* GaP (gallium phosphide), Mg_Ga-Hᵢ pair, charge -1, spin 1/2, about Cs symmetry, nucleus: Mg with 1 H at 2.13 Å and 4 P at 2.44 to 2.49 Å, part of the defect, 3.92 Å from the atom with the most spin: PBEsol on HSE06 geometries (remark: this charge is never the stable one; the isotropic part lacks core polarization) isotropic hyperfine constant a(²⁵Mg) -6.14 MHz, ²⁵Mg axial hyperfine parameter b (A∥ = a + 2b) -0.36 MHz
* MgO (magnesium oxide), B_Mg-Ti_Mg pair, charge +1, spin 1, about C1 symmetry, nucleus: Mg with 5 O at 2.01 to 2.10 Å, 3.05 Å from the atom with the most spin: HSE06 hybrid DFT (remark: the isotropic part lacks core polarization) isotropic hyperfine constant a(²⁵Mg) -0.69 MHz, ²⁵Mg axial hyperfine parameter b (A∥ = a + 2b) -0.30 MHz
* α-alumina (space group R-3c), Mg_Al-Y_Al pair, charge +2, spin 3/2, about C1 symmetry, nucleus: Mg with 5 O at 1.89 to 2.41 Å, part of the defect, 2.52 Å from the atom with the most spin: HSE06 hybrid DFT (remark: the isotropic part lacks core polarization) isotropic hyperfine constant a(²⁵Mg) 1.55 MHz, ²⁵Mg axial hyperfine parameter b (A∥ = a + 2b) -0.06 MHz
* GaN (gallium nitride), Fe_Ga-Mg_Ga pair, charge 0, spin 2, about Cs symmetry, nucleus: Mg with 4 N at 2.02 to 2.14 Å, part of the defect, 3.15 Å from the atom with the most spin: r2SCAN on HSE06 geometries (remark: the isotropic part lacks core polarization) isotropic hyperfine constant a(²⁵Mg) -0.66 MHz, ²⁵Mg axial hyperfine parameter b (A∥ = a + 2b) -0.12 MHz
* h-boron nitride, B_N-Mg_B pair, at the measured lattice, charge 0, spin 1/2, about C1 symmetry, nucleus: Mg with 3 N at 1.92 to 2.15 Å, part of the defect, 2.28 Å from the atom with the most spin: r2SCAN on HSE06 geometries (remark: the isotropic part lacks core polarization) isotropic hyperfine constant a(²⁵Mg) -17.3 MHz, ²⁵Mg axial hyperfine parameter b (A∥ = a + 2b) -1.92 MHz
* 4H-silicon carbide, Mg_Si-O_C pair, 4H polytype, charge +1, spin 1/2, on the hexagonal site of C and the quasi-cubic site of Si, about C1 symmetry, nucleus: Mg with 3 C at 2.05 to 2.16 Å and 1 O at 2.09 Å, part of the defect, 2.16 Å from the atom with the most spin: r2SCAN on HSE06 geometries (remark: the isotropic part lacks core polarization) isotropic hyperfine constant a(²⁵Mg) 5.33 MHz, ²⁵Mg axial hyperfine parameter b (A∥ = a + 2b) -3.26 MHz
* C (space group Fd-3m), Mg on C's site next to a vacancy of C, charge -3, spin 1/2, about Ci symmetry, nucleus: Mg with 6 C at 2.05 to 2.07 Å, part of the defect, 2.06 Å from the atom with the most spin: r2SCAN on HSE06 geometries (remark: the isotropic part lacks core polarization) isotropic hyperfine constant a(²⁵Mg) 6.24 MHz, ²⁵Mg axial hyperfine parameter b (A∥ = a + 2b) -0.14 MHz
* monoclinic gallium oxide, In_Ga-Mg_Ga pair, charge 0, spin 1/2, on the Ga site with 6 O at a mean 2.00 Å and the Ga site with 6 O at a mean 2.00 Å, about C1 symmetry, nucleus: Mg with 6 O at 1.97 to 2.16 Å, part of the defect, 2.13 Å from the atom with the most spin: DD-PBE0 on HSE06 geometries (remark: the isotropic part lacks core polarization) isotropic hyperfine constant a(²⁵Mg) 1.95 MHz, ²⁵Mg axial hyperfine parameter b (A∥ = a + 2b) -0.28 MHz